Calculated properties

Formula & Symmetry & Theory & Remark & Depth of the HSE06 conduction band minimum below the vacuum level [eV] & Ionization energy (HSE06) [eV] \\
\hline
Ba1 Mg1 O6 Sr1 Te1(111) surface & No. 216 & HSE06, as a correction to r2SCAN & from the mean of two faces 0.5 eV apart; about 2.2 eV more on a face of like energy & 0.76 & 5.09 \\